Q: What does HSE06 hybrid DFT give for a La atom occupying a Zr lattice site in monoclinic ZrO2 [No. 14] (charge +1, spin 1, about C1 symmetry, nucleus: Zr with 7 O at 2.03 to 2.45 Å, 2.06 Å from the atom with the most spin) (remark: a lower, rearranged state exists; the isotropic part is numerically unsure by about 3 MHz; the isotropic part lacks core polarization)?
A: The ⁹¹Zr Fermi contact term A_iso is 7.26 MHz.

Q: What does r²SCAN on HSE06 geometries give for the vacancy–vacancy complex (Vac_{O}–Vac_{Zr}) in ordered Hf0.5Zr0.5O2 [No. 7] (polar orthorhombic phase, Hf and Zr in alternate (001) planes, charge -3, spin 1/2, on the O site with 1 Hf and 2 Zr at a mean 2.11 Å, about C1 symmetry, nucleus: Zr with 6 O at 2.00 to 2.28 Å, with the most spin) (remark: the isotropic part is numerically unsure by about 3 MHz; the isotropic part lacks core polarization; in a test radical the isotropic part was over 25% off the all-electron value)?
A: The ⁹¹Zr Fermi contact term A_iso is -75.2 MHz.